## fluorinated monoclinic HfO2(-111), with 18.3 F per nm², surface Hf atom (bonded to 4 O and 4 F; 2.4 Å below the adsorbate-free surface's top heavy atom) beside reacted AlHMe2 (split into CH3Al (on F) and CH4 (with no bond to the surface)), coverage 0.76 per nm²
r2SCAN+rVV10 results
remark: the surface is metastable, as it has a lower form; other products may be lower
shortest bond length Hf-O: 2.08 Å
longest bond length Hf-O: 2.21 Å
shortest bond length Hf-F: 2.17 Å
longest bond length Hf-F: 2.36 Å